Simulation summary

DD-RSH-CAM predicts that a niobium atom occupying an indium lattice site in ordered In0.25Al0.75P in P-43m (chemically ordered alloy) has a zero-phonon transition energy for electron capture by the q = +1 defect of 1.59 eV, a lattice relaxation energy for electron capture by the +1 charge state of 0.17 eV, a mean phonon energy E_ph for capture of an electron by the +1 charge state of 45 meV, a lower bound to the Huang-Rhys S factor for electron capture at a centre in charge state +1 of 3.7, a classical electron capture barrier for charge state +1 of 3.04 eV and an emission peak energy for radiative electron capture in charge state +1 of 1.42 eV.